First-principles data

revTPSS gives C₂N₆NbTa₂W₅ in I4mm, #107 (remark: doubtful: it includes the strain energy of another functional's geometry) an energy of mixing from TaNb3CN3 and TaW3CN3 in the P4mm structure of 0.608 meV/atom.